Within r2SCAN, 4H-SiC (P63mc) with Ge on 0.781% of the C sites (3.8×10²⁰ cm⁻³) (periodic array of neutral dopants, site beside 4 Si (quasi-cubic), at the undoped r2SCAN lattice, site symmetry 3m) (remark: not checked against measurements; another form is close in energy, and other methods may prefer it) is found to have a mean nearest-neighbor distance of Ge of 2.163 Å, a shortest nearest-neighbor distance of Ge of 2.162 Å, a longest nearest-neighbor distance of Ge of 2.164 Å, a displacement of Ge from the lattice site of 0.02 Å, a mean nearest-neighbor distance of the replaced atom in the undoped host of 1.887 Å and a mean linear lattice strain if the cell were freed of 0.210 %.
Within r2SCAN, InGaZnO4:Ge (R3m, 25% substitution on the In site, [Ge] = 3.1×10²¹ cm⁻³) (crystal with Ga and Zn in separate layers, periodic array of neutral dopants, at the undoped r2SCAN lattice, site symmetry 3m) (remark: not checked against measurements) is found to have a mean nearest-neighbor distance of Ge of 1.984 Å, a shortest nearest-neighbor distance of Ge of 1.980 Å, a longest nearest-neighbor distance of Ge of 1.989 Å, a displacement of Ge from the lattice site of 0.00 Å and a mean nearest-neighbor distance of the replaced atom in the undoped host of 2.188 Å.
F-43m 3C-SiC with Ge impurities filling 6.25% of the Si sites (N_Ge = 3.0×10²¹ cm⁻³) (r2SCAN cell size and shape kept as before doping, periodically spaced neutral dopants, local point group -43m) was studied in r2SCAN (remark: not checked against measurements), where its mean nearest-neighbor distance of Ge equals 1.956 Å, its displacement of Ge from the lattice site equals 0.00 Å and its mean nearest-neighbor distance of the replaced atom in the undoped host equals 1.887 Å.
3C-SiC (F-43m) with Ge on 3.12% of the Si sites (1.5×10²¹ cm⁻³) (periodic array of neutral dopants, at the undoped r2SCAN lattice, site symmetry -43m) was studied in r2SCAN (remark: not checked against measurements), where its mean nearest-neighbor distance of Ge equals 1.957 Å, its displacement of Ge from the lattice site equals 0.00 Å and its mean nearest-neighbor distance of the replaced atom in the undoped host equals 1.887 Å.